Calculated properties

Formula & Symmetry & Case & Functional & Result \\
\hline
ZnTe & F-43m & interstitial As & HSE06 & nearest-neighbour As–Zn distance, charge state +1 2.33 angstrom; nearest-neighbour As–Zn distance, charge state -1 2.32 angstrom \\
orthorhombic Rh2Si & Pnma & (1 0 0) surface, Co2Si-type structure (b < a < c), 16.4 Å slab relaxed in a 1×1 cell, cleaved between atomic planes 0.72 Å apart, Rh-terminated on both sides & r2SCAN & E_vac − EF (the lower of its 2 distinct values) 4.27 eV; E_vac − EF (the higher of its 2 distinct values) 4.66 eV \\